First-principles data

According to r2SCAN meta-GGA, Pd5Sc4Sr (P4/mmm, no. 123) has a magnetization M of 0.00 Bohr magnetons per atom.
According to r2SCAN meta-GGA, AlIrO3 (P6_3/mmc, no. 194) has a magnetization M of 0.00 Bohr magnetons per atom.